Calculated properties

With rev-vdW-DF2, we obtain for CH2CHCH adsorbed on Rh(111) precovered with 9.9 O per nm² (1.01 nm² cell) (remark: the layer rearranges into a higher form than its reference, and a lower one may exist; the search may have missed a lower arrangement of the layer) a minimum bond length from adsorbed-species carbon to surface rhodium of 2.03 Å, a longest intra-adsorbate C-H bond length of 1.10 Å and a maximum C-C bond length within the adsorbate of 1.45 Å.